{"formula": "HfZrTaSi6", "sg": "P2", "case": "neutral Hf-on-Ta antisite, 36-atom cell, from the pure elements", "xc": "LDA", "remark": "doubtful: it includes the strain energy of another functional's geometry", "formation enthalpy [eV]": -0.18}
{"formula": "Cd3SSeTe", "sg": "Imm2", "case": "(100) surface, 4.4 Å film", "xc": "WC", "electron affinity [eV]": 3.78}
{"formula": "Li2PdSb", "sg": "F-43m", "case": "V_Sb⁰ center, 32-atom cell, from the pure elements", "xc": "PBEsol", "formation enthalpy [eV]": 2.44}
{"formula": "Ag2HgSiSe2Te2", "sg": "C2", "xc": "PBEsol", "calculated HOMO-LUMO gap [eV]": 0.111}